Task: estimate the DFT (PBEsol) result for a (110) slab of fcc Cu (7.6 Å slab).
Answer: surface energy 1.89 J/m2
Experimentally, Cu (Fm-3m) has a mean surface energy of 1.67 J/m² (near melting point).

Task: estimate the DFT (PBE) result for a (010) slab of orthorhombic Ta2O5 in Cmmm, #65 (13.0 Å slab) (remark: doubtful: it includes the strain energy of another functional's geometry).
Answer: surface energy 0.64 J/m2

Task: estimate the DFT (PBE) result for a (11-20) slab of rhombohedral CdZn4S3Te2 in R3m, #160 (4.1 Å slab).
Answer: surface energy 0.15 J/m2

Q: What does optB88-vdW give for the (010) surface of GaAl2P3 in Cc (17.5 Å film) (remark: doubtful: it includes the strain energy of another functional's geometry)?
A: The surface energy is 1.05 J/m2.

Task: estimate the PET-OMat-S (machine-learned potential) result for the (001) surface of FeSiO3 in C2/c (5.0 Å film).
Answer: surface energy 0.88 J/m2

Q: What does rVV10 give for the (010) surface of Y2Sc3AlN6 in C2/m (14.6 Å film) (remark: doubtful: it includes the strain energy of another functional's geometry)?
A: The surface energy is 2.45 J/m2.

Q: What does MACE-MPA-0 (machine-learned potential) give for a (111) slab of fluorite-type PtSn2 in Fm-3m, #225 (3.7 Å slab)?
A: The surface energy is 0.52 J/m2.

Q: What does r2SCAN+D3(BJ) give for a (110) slab of zinc blende CuCl (11.2 Å slab) (remark: doubtful: it includes the strain energy of another functional's geometry)?
A: The surface energy is 0.08 J/m2.

Q: What does DFT-LDA give for a (100) slab of tetragonal ZrSiS in P4/nmm, #129 (8.8 Å slab)?
A: The surface energy is 1.96 J/m2.

Task: estimate the PET-OMat-S (machine-learned potential) result for a (11-20) slab of rhombohedral Hf4C3N in R-3m, #166 (6.5 Å slab).
Answer: surface energy 3.09 J/m2

Task: estimate the SCC-DFTB (tight binding) result for the (0001) surface of 4H-Ag in P63/mmc (16.9 Å film).
Answer: surface energy 1.07 J/m2
In the lab, Ag (Fm-3m) shows a mean surface energy of 1.14 J/m².

Task: estimate the optB88-vdW result for a (110) slab of tetragonal Ti4AgCu in P4/mmm, #123 (6.2 Å slab) (remark: doubtful: it includes the strain energy of another functional's geometry).
Answer: surface energy 2.08 J/m2

Q: What does DFT (PBEsol) give for a (0001) slab of quartz-type GeO2 (17.1 Å slab)?
A: The surface energy is 0.65 J/m2.

Q: What does DFT (PBEsol) give for a (110) slab of tetragonal NaAgCl2 in P4/mmm, #123 (5.5 Å slab)?
A: The surface energy is 0.17 J/m2.

Task: estimate the DFT (PBE) result for a (100) slab of orthorhombic FeCoAs2 in Pmn2_1, #31 (10.2 Å slab) (remark: doubtful: it includes the strain energy of another functional's geometry).
Answer: surface energy 1.94 J/m2

Task: estimate the DFT (PBEsol) result for a (100) slab of tetragonal K2Na3Cl5 in I4/mmm, #139 (8.4 Å slab).
Answer: surface energy 0.25 J/m2